Simulation summary

## Cr3Mn3O8 [C2/m], Ta-on-Cr substitution (site 1 of 2), substitution level 1/6
DFT (PBEsol) results
remark: not the ground state
net spin magnetic moment per cell: 42.98 μ_B
maximum local spin moment: 4.003 μ_B

## MgCdHgS3 [Imm2], (010) facet, d_slab = 6.2 Å
MS-PBEl results
calculated band-gap energy: 1.85 eV

## Ca2Cu4Si3P [P4mm], neutral Si-site vacancy (site 1 of 3), 30-atom supercell, referenced to the pure elements
r²SCAN+D3(BJ) results
formation energy E_f: 2.22 eV

## CrPdP [P-62m], (10-10) surface, 5.5 Å film
rev-vdW-DF2+SOC results
remark: doubtful: it includes the strain energy of another functional's geometry
E_surf: 1.59 J/m^2

## Ga3Al5As4Sb4 [R3m], Bi-on-Sb substitution (site 4 of 4), substitution level 1/12
HSE06 hybrid DFT results
substitution energy: 0.65 eV

## PdCo2Ge2 [P4/mbm], (101) facet, d_slab = 8.8 Å
HISS results
remark: doubtful
work function Φ: 4.45 eV

## La3MnGaSe7 [P6_3], Te-on-Se substitution (site 2 of 3), substitution level 1/28
HISS results
remark: not the ground state
calculated largest gap near E_F: 2.823 eV
calculated energy gap between occupied and unoccupied states: 2.823 eV
net spin magnetic moment per cell: 20 μ_B
maximum local spin moment: 4.609 μ_B

## Cs2AlF5 [P4/mmm]
HSE06 hybrid DFT results
isotropic shear modulus μ (Hill approximation): 14.94 GPa
VRH-averaged elastic modulus E: 37.69 GPa
elastic stiffness coefficient c11: 47.34 GPa
elastic stiffness coefficient c12: 5.58 GPa
elastic stiffness coefficient c13: 16.75 GPa
elastic stiffness coefficient c33: 74.87 GPa